Computed values

O4 Si1 Zr1 (space group I41/amd), H_i-La_Zr, charge -1, spin 1/2, about C1 symmetry, nucleus: La with 8 O at 2.31 to 2.57 Å, part of the defect, 3.74 Å from the atom with the most spin / DD-PBE0 on HSE06 geometries (remark: hardly checked against measurements for such a metal; this charge is never the stable one; the isotropic part lacks core polarization) / A_iso(¹³⁹La) -0.61 MHz / ¹³⁹La dipolar hyperfine term A_dip (A∥ = A_iso + 2A_dip) 0.31 MHz
hexagonal La2O3, V_O-F_O, charge -3, spin 1, on the O site with 6 La at a mean 2.73 Å and the O site with 4 La at a mean 2.39 Å, about C1 symmetry, nucleus: La with 6 O at 2.31 to 2.72 Å and 1 F at 2.95 Å, 3.83 Å from the atom with the most spin / r²SCAN on HSE06 geometries (remark: hardly checked against measurements for such a metal; the ground state is unsure; the orbital term is left out, and may be large; the isotropic part lacks core polarization) / A_iso(¹³⁹La) 117 MHz / ¹³⁹La dipolar hyperfine term A_dip (A∥ = A_iso + 2A_dip) 11.8 MHz
zircon-type HfSiO4, point defect La_Hf, charge 0, spin 1/2, about C1 symmetry, nucleus: La with 8 O at 2.30 to 2.48 Å, part of the defect, 4.85 Å from the atom with the most spin / PBEsol on HSE06 geometries (remark: the defect's images may have set the spin's place; the isotropic part lacks core polarization) / A_iso(¹³⁹La) 5.29 MHz / ¹³⁹La dipolar hyperfine term A_dip (A∥ = A_iso + 2A_dip) 15.9 MHz